r2SCAN+U shifted to the HSE06 gap gives BiMo₂F₁₁ (Ibam) a static refractive index n(0) of 1.72, an optical permittivity ε_opt of 2.96, a real refractive index (589 nm) of 1.75, a long-wavelength birefringence of 0.019, an optical anisotropy Δn (589 nm) of 0.021 and a reciprocal dispersive power of 27.
r2SCAN+U+rVV10 shifted to the HSE06 gap gives Fe₂GaCl₈ (Cm) a static refractive index n(0) of 1.93, an optical permittivity ε_opt of 3.72, a real refractive index (589 nm) of 1.93, a long-wavelength birefringence of 0.202, an optical anisotropy Δn (589 nm) of 0.102 and a threshold energy for direct absorption of 1 per micrometer of 1.52 eV.
r2SCAN+U shifted to the HSE06 gap predicts that pyrochlore FeF₃ has a static refractive index n(0) of 1.44, an optical permittivity ε_opt of 2.08, a real refractive index (589 nm) of 1.46, a reciprocal dispersive power of 31, a threshold energy for direct absorption of 1 per micrometer of 5.04 eV and a calculated onset–gap separation (E_onset − E_gap) of 0.17 eV. Measurements on FeF3 (rhombohedral, R-3c) find a refractive index of 1.54 (single crystal, at 525 nm).
r2SCAN+rVV10 shifted to the HSE06 gap predicts that FrCmSe₂ (R-3m) has a static refractive index n(0) of 2.36, an optical permittivity ε_opt of 5.58, a real refractive index (589 nm) of 2.54, a long-wavelength birefringence of 0.094, an optical anisotropy Δn (589 nm) of 0.148 and a threshold energy for direct absorption of 1 per micrometer of 2.74 eV.